First-principles data

gaseous TiCl3(OMe), name: trichloro(methoxo)titanium by ωB97X-D3(BJ) -> Ti-Cl distance (center to ligand) 2.185 Å, Ti-O distance 1.714 Å, Cl-Ti-Cl angle 110 degrees, smallest Cl-Ti-O angle 108 degrees, largest Cl-Ti-O angle 109 degrees
cyclo[CCHCHCHCH]* isomerization to CHCHCHCCH* over Si-terminated IrSi(011) (indexed with b < a < c) by optB88-vdW//rev-vdW-DF2 (remark: the same calculation in rev-vdW-DF2 missed its lab check; the barrier may be too low, as DFT didn't follow the whole path) -> activation barrier from the adsorbed reactant 1.03 eV
polar orthorhombic (Pca21) Hf0.5Zr0.5O2 with Ca on 3.12% of the cation sites and compensating vacancies on 1.56% of the O sites, (001) film at 0% biaxial strain, one quasi-random Zr16Hf15CaO63 cell by DFT (LDA) (remark: not checked against measurements) -> mean static permittivity (at fixed strain) 22.9, static permittivity normal to the film (at fixed strain) 24.2, mean optical permittivity 5.26, static permittivity along the long axis a (at fixed strain) 20.0, static permittivity along b (at fixed strain) 24.5, static permittivity along the polar axis c (at fixed strain) 24.2
Lu5Ge3C [P6_3/mcm], r2SCAN lattice parameters and atomic positions by PBEsol + Boltzmann transport with a constant mean free path (remark: the same calculation in r2SCAN missed its lab check; so anisotropic that a polycrystal's value can lie far from the mean) -> apparent carrier density from the size of the mean Hall coefficient at 295 K 1.38 ×10²² cm⁻³, Hall mobility at 295 K per nm of mean free path 1.80 cm²/(V s)
CH3C* → CH2C* + H* on the N-terminated ε-TaN(10-11) surface by r²SCAN+rVV10//rev-vdW-DF2 (remark: the same calculation in rev-vdW-DF2 missed its lab check; the barrier may be too low, as DFT didn't follow the whole path; the saddle is mainly another motion than the bond's breaking) -> activation barrier from the adsorbed reactant 0.90 eV
the gas-phase reaction Sn(iPr)(NMe2)3 + NH3 → Sn(NH2)(NMe2)3 + C3H8 by r²SCAN-D4//PBE0-D3(BJ) (remark: not checked against measurements) -> reaction enthalpy at 298 K -24.5 kJ/mol
OsO2F⁻ formation by electron attachment to gas-phase OsO2F2 with loss of a neutral fluorine atom by B2GP-PLYP-D3(BJ)//ωB97X-D3(BJ) (remark: not checked against measurements) -> thermochemical threshold energy at 0 K 0.94 eV
reaction SiH2OCH(CH2N(CH3)2)(CH3)* → SiHOCH(CH2N(CH3)2)(CH3)* + H* on Ni/Si-terminated NiSi(010) (axes b < a < c) by r²SCAN+rVV10//rev-vdW-DF2 (remark: not checked against measurements) -> reaction energy (each species adsorbed separately) -0.48 eV
GaN (gallium mononitride), N–Al defect pair (N_i–Al_Ga), charge -1, C1 symmetry, local vibrational mode: the 5th highest of 8, in a phonon gap by DFT (r2SCAN) -> share of the mode's kinetic energy (on a Ga 1.81 Å from the defect's N) 0.03, share of the mode's kinetic energy (on an N 1.93 Å from the defect's Al, the lower in share of 2 such) 0.03
amorphous In-Ga-Zn oxide (In:Ga:Zn = 5:1:6), O atom (bonded to 3 In and 1 Zn; 3.40 Å from the defect) at interstitial H (charge -1; as a hydroxyl; nearest metals Zn at 2.4 Å, Zn at 2.5 Å, Zn at 2.5 Å, Ga at 2.7 Å and In at 2.8 Å) by HSE06 on r²SCAN geometries (remark: such values missed their lab check; a learned potential made the glass; it may ionize in a larger cell; metals trap two of the electrons, and in HSE06 such forms are almost never as stable as charge +1; includes a lasting rearrangement of the glass) -> quadrupole coupling C_Q of ¹⁷O 3.03 MHz
gaseous MoOF4 by PBE0-D3(BJ) -> dipole moment 0.14 D, HOMO energy -11.95 eV, computed HOMO-LUMO gap 6.98 eV, zero-point energy 34.2 kJ/mol, standard entropy at 298 K 335 J/(mol K)
Ru(0001), with a quarter layer of O in hcp hollows (2×2), C atom (in CH3; bonded to 3 H, and to Ru of the surface) of the adsorbed product of the step Pt(MeCp)Me3 → Pt(MeCp)Me2* + Me*, coverage 0.99 per nm² by PBEsol ΔSCF on r²SCAN+rVV10 geometries (remark: its lab check passed, but had no case like this; the product may have lower forms) -> core-level C 1s binding energy (from the Fermi level, calibrated to one measured line) 282.69 eV
a-InZnO (In:Zn = 1:1), O atom (bonded to 3 In and 1 Zn; 3.34 Å from the defect) at an O vacancy (charge +2; the missing O was bonded to 2 In and 2 Zn; nearest metals Zn at 2.3 Å, In at 2.5 Å, In at 2.7 Å, Zn at 3.1 Å and Zn at 3.2 Å) by HSE06 on r²SCAN geometries (remark: such values missed their lab check; a learned potential made the glass) -> quadrupole coupling C_Q of ¹⁷O 2.63 MHz
AlMe3 adsorbed on the bare (110) surface of InP, molecular adsorption, coverage 0.68 nm⁻² by RPA+rSE@PBEsol//r²SCAN+rVV10 (remark: not checked against measurements; counts from the monomer, though the vapour can be largely dimers) -> adsorption energy (negative if bound) -1.34 eV
(110) face of niobium with one gallium atom incorporated substitutionally in its first atomic layer by rev-vdW-DF2 -> height of Ga above the clean surface's top atoms 0.00 Å, displacement of Ga from the lattice site 0.00 Å, distance from Ga to the nearest Nb 2.81 Å, Bader charge of Ga -0.64 e, largest displacement of a host atom 0.10 Å
Y-doped tetragonal (P42/nmc) ZrO2 with Y on 6.25% of cation sites and compensating vacancies on 1.56% of O sites, in-plane lattice fixed to the polar phase's (111) plane at +2% biaxial strain, most stable orientation of this phase, one Zr30Y2O63 special quasirandom structure by r²SCAN+rVV10 (remark: the tetragonal cell is distorted, and is tetragonal only on average) -> volume per cation site 34.48 Å³, mean in-plane stress (positive if tensile) 3.4 GPa
the reaction CCC* → C2* + C* on Ir(211) by r²SCAN+rVV10//rev-vdW-DF2 (remark: the same calculation in rev-vdW-DF2 missed its lab check; the barrier may be too low, as DFT didn't follow the whole path) -> activation barrier from the adsorbed reactant 1.29 eV
planar-constrained hexagonal h-Al0.75Sc0.25N with 16.7% of the cations replaced by Ga, in-plane lattice fixed to that of wurtzite (0001) at -1% biaxial strain, one Al28Sc12Ga8N48 special quasirandom structure by DFT (LDA) (remark: not checked against measurements) -> energy relative to the wurtzite film 369.6 meV per formula unit
4H-SiC [P63mc], interstitial Al, 4H polytype, charge +3, no free-carrier scattering, 1e20 defects/cm³, averaged over directions by r²SCAN + T-matrix and Boltzmann transport (remark: this method missed its lab check on dopants that give free carriers; the defect's scattering is probably a little low) -> lattice thermal conductivity at 200 K 502 W/(m K), lattice thermal conductivity at 400 K 179 W/(m K), lattice thermal conductivity at 600 K 113 W/(m K)
CCC_ads → C2_ads + C_ads on Ni2Si(100) (δ phase, Ni surface termination, Miller indices for b < a < c) by harmonic transition-state theory on rev-vdW-DF2 (remark: this method missed its lab check on barriers; the surface itself rearranges) -> log10 of the forward rate constant in s⁻¹ (200 °C) -1.8, log10 of the forward rate constant in s⁻¹ (300 °C) 0.8, log10 of the forward rate constant in s⁻¹ (400 °C) 2.6, log10 of the backward rate constant in s⁻¹ (300 °C, per site at unit coverages) 0.9
In3Te4 [R-3m], r2SCAN structure by r²SCAN with spin–orbit coupling + Boltzmann transport with a constant relaxation time (remark: the same calculation in r2SCAN missed its lab check on Hall coefficients for a constant mean free path; without dispersion, so weakly bound layers or chains may lie too far apart; so anisotropic that a polycrystal's value can lie far from the mean) -> ordinary weak-field Hall coefficient at 295 K (negative if electron-like) (field along a) -22.7 ×10⁻¹⁰ m³/C, ordinary weak-field Hall coefficient at 295 K (negative if electron-like) (field along c) -13.6 ×10⁻¹⁰ m³/C, ordinary weak-field Hall coefficient at 295 K (negative if electron-like) (averaged over directions) -19.7 ×10⁻¹⁰ m³/C
isolated system of one neutral silicon atom and one neutral tantalum atom, lowest electronic state found, relative to the separated-atom limit by scalar-relativistic PBE0 (remark: not checked against measurements) -> interaction energy (0.25 Å apart) 9579.2 eV, interaction energy (0.3 Å apart) 6077.0 eV, interaction energy (0.35 Å apart) 4058.9 eV, interaction energy (0.4 Å apart) 2821.8 eV, interaction energy (0.45 Å apart) 2010.5 eV, interaction energy (0.5 Å apart) 1452.3 eV
CH2C(CH2)NCCH2* → CH2C(CH2)N* + CH2C* on Al-terminated θ-CuAl2(001) by harmonic transition-state theory on rev-vdW-DF2 (remark: this method missed its lab check on barriers; the surface itself rearranges) -> log10 of the forward rate constant in s⁻¹ (200 °C) 1.9, log10 of the forward rate constant in s⁻¹ (300 °C) 3.8, log10 of the forward rate constant in s⁻¹ (400 °C) 5.2, log10 of the backward rate constant in s⁻¹ (300 °C, per site at unit coverages) -2.1
amorphous oxide with a metal composition of In:Ga:Zn = 1:1:2, Ga atom (bonded to 4 O; 3.74 Å from the defect) at interstitial H (charge -1; as H on metal; nearest metals Ga at 1.6 Å, Zn at 2.1 Å, Ga at 2.6 Å, Zn at 2.7 Å and Ga at 3.1 Å) by DFT (r2SCAN) (remark: such values missed their lab check; a learned potential made the glass; usually not the lowest form at this charge) -> quadrupole coupling C_Q of ⁷¹Ga 14.0 MHz, field-gradient asymmetry η 0.71